{"compound": "Nb4ZnAlC2", "space_group": "P-6m2", "method": "DFT-HSE06", "electronic density of states near the Fermi level (within about 0.2 eV) [states/eV per atom]": 0.365}
{"compound": "Ti2MoAl5", "space_group": "I4/mmm", "method": "DFT (LDA)", "electronic density of states near the Fermi level (within about 0.2 eV) [states/eV per atom]": 0.700}